K2PdBi2 [Cmmm]
functional: r2SCAN
density: 5.98 g/cm³
energy above competing phases: 61 meV/atom
cohesive energy: 2.49 eV/atom
states at Fermi level: 0.55 per eV per atom